Formula & Symmetry & System & Method & Remark & Result \\
\hline
Bi4HgPb2Zn & I-4, tetragonal & at the lattice parameters of HgZnSn2Bi4 & r2SCAN & without LO-TO splitting & maximum zone-center phonon frequency (no LO-TO splitting) 169 cm^-1 \\
OSnTi & P3m1, trigonal & - & r2SCAN+rVV10 & - & incompressibility 51 GPa \\
Hf2S4Se2Sn & P-3m1, trigonal & +1.8% shear, axes [0001] and [1-100] & r2SCAN+D3(BJ) & - & calculated minimum direct band gap 1.293 eV \\
Al2In2SSe3 & Cm, monoclinic & - & PET-OMat-S+D3(BJ) (machine-learned potential) & - & incompressibility 27 GPa \\